Computed values

monoclinic As2BrGe4I [#8] by PET-MAD-S 1.6 (machine-learned potential) => volume 25.0 Å³ per atom
rhombohedral Hf2N5Zr3 [#166], uniaxially strained by -0.5% along [010] by PET-OMAD-S (machine-learned potential) => volume 11.6 Å³ per atom